We ran DD-r2SCAN on the complex formed by a sulfur dopant on an oxygen site and a sulfur dopant on an oxygen site in alpha-quartz SiO2 (P3221) (in its lowest form at each charge) (remark: not checked against measurements) and found that its relaxation volume of the defect with charge +1, electron chemical potential at the VBM is 29.1 Å3 and its relaxation volume for q = +1, E_F at the CBM is 49.8 Å3.

When surface decomposition of CH3NC(CH3)N* to CH3NC(CH2)N* + H* on the Al termination of NiAl(100) is calculated with harmonic transition-state theory on optB88-vdW//rev-vdW-DF2 (remark: the same calculation in rev-vdW-DF2 missed its lab check on barriers), the log10 of the rate constant of the forward reaction in s⁻¹ at 200 °C is 2.5, the log10 of the rate constant of the forward reaction in s⁻¹ at 300 °C is 4.2, the log10 of the rate constant of the forward reaction in s⁻¹ at 400 °C is 5.4 and the log10 of the reverse rate coefficient in s⁻¹ per surface site at 300 °C, for unit coverages of the reacting species is -1.2.

We ran r2SCAN on a regular Si-O bond near the interface of nitrided SiO2 on Si0.75Ge0.25(110) strained to Si (0.0 Å into the amorphous SiO2 from interface 1, total charge 0, reaction: among the atoms of Si-O + H2, a step that breaks H-H and forms Si-H and O-H) (remark: one path at one site in one model; a more direct path may be much lower; only H's modes are counted; not checked against measurements) and found that its zero-point energy correction to the forward activation energy, with hydrogen is -0.025 eV, its ZPE(TS) − ZPE(initial state), D isotope is -0.018 eV, its zero-point energy correction to the reverse barrier for hydrogen is -0.139 eV, its change in reverse barrier height due to zero-point energy, D case is -0.099 eV, its reaction-energy shift from zero-point motion for ¹H is 0.114 eV and its ZPE(final state) − ZPE(initial state), D isotope is 0.081 eV.

We ran LC-ωPBE-D3(BJ)/SMD//B3LYP-D4 on Si-Ge bond oxidation in an aqueous medium with HO2⁻ as the oxidant (SiGe represented by a Si(OH)3-Ge(GeH3)3 cluster) (3 further explicit waters, etchant at 1 mol/L, multistep oxidation) (remark: this method missed its lab check; a structure keeps a stray imaginary mode; ωB97M-V's barriers for Ge and SiGe are far above those from measured etch rates) and found that its ΔG‡ at 25 °C (maximum rise in G from the reactants or any prior minimum) is 48.7 kJ/mol and its log10 of the Eyring rate constant per bond (s⁻¹) at 25 °C and 1 M etchant is 4.3.

We ran rev-vdW-DF2 on a layer of N adatoms on Mo(111) (5.8 N atoms/nm²) (remark: this method missed its lab check on pure metals) and found that its average binding energy per N with μ_N = E(NH3, g) − (3/2) E(H2, g), negative if exothermic is -0.80 eV.

When V_O+H near the SiO2/relaxed Si0.5Ge0.5(001) interface (0.0 Å into the amorphous SiO2 from interface 1) is calculated with r2SCAN (remark: one site in one model; not checked against measurements), the passivation reaction energy relative to H2 molecules, with the Fermi level at Si0.5Ge0.5 midgap (negative if exothermic) is 0.81 eV.

We ran HSE06 on the complex formed by a titanium dopant on a zirconium site and an oxygen vacancy in baddeleyite (ZrO2) (charge +1, spin 1/2, on the O site with 3 Zr at a mean 2.09 Å, about C1 symmetry, nucleus: Ti with 6 O at 1.95 to 2.33 Å, part of the defect and with the most spin) (remark: transition-metal guests' couplings missed their lab check; the orbital term is left out, and may be large) and found that its ⁴⁷Ti anisotropic hyperfine coupling b (A∥ = a + 2b) is 16.4 MHz.

We ran PBEsol ΔSCF on r2SCAN geometries on a vacancy of Te next to a vacancy of Te in zinc-blende CdTe (F-43m) (charge +2, atom: Te with 4 Cd at 2.78 to 2.92 Å, 4.6 Å from the defect) (remark: such values missed their lab check, which had only other elements) and found that its Te 3d XPS chemical shift relative to the defect-free host is 0.70 eV.